Simulation summary

SrLaAgTe2S (Cmcm, orthorhombic), holes in the valence band | r²SCAN+SOC | Seebeck coefficient (1e+18 cm⁻³ doping, 300 K): 436 uV/K | Seebeck coefficient (1e+19 cm⁻³ doping, 300 K): 248 uV/K | Seebeck coefficient (1e+20 cm⁻³ doping, 300 K): 118 uV/K | Seebeck coefficient (1e+21 cm⁻³ doping, 300 K): 35 uV/K
SrAg2GeSe4 (I222), holes | HSE06+SOC | Seebeck coefficient (1e+18 cm⁻³ doping, 300 K): 362 uV/K | Seebeck coefficient (1e+19 cm⁻³ doping, 300 K): 177 uV/K | Seebeck coefficient (1e+20 cm⁻³ doping, 300 K): 52 uV/K